Calculated properties

Within r²SCAN with spin-orbit coupling, triclinic In15IrV15AsO64 (P1) is found to have an overall single-axis fraction of the VBM spin texture (r2SCAN) of 89 %, a r2SCAN spin splitting at the conduction band minimum of 8 meV and a r2SCAN VBM valley splitting of 0.000 meV.